Simulation summary

a free-standing (111) film of 6 cation layers cut from monoclinic (P21/c) HfO2, bare, doped with 1 Ti for Hf per 49 Å² cell, dopants in the middle layers by PBEsol on r2SCAN+rVV10 geometries (remark: not checked against measurements) => solution energy (taking up rutile TiO2 and giving off monoclinic HfO2) 0.247 eV per Ti, magnitude of the change on doping in the vacuum-level step 0.19 eV
freestanding (111)-oriented monoclinic Hf0.5Zr0.5O2 (P21/c) thin film with a thickness of 6 cation layers, Hf and Zr in alternate planes, bare, doped with 1 Ti for Hf per 49 Å² cell, dopants in the second cation layer by PBEsol on r2SCAN+rVV10 geometries (remark: not checked against measurements) => solution energy (taking up rutile TiO2 and giving off monoclinic HfO2) 0.121 eV per Ti, change on doping in the vacuum-level step (face near the dopants minus far face) 0.12 eV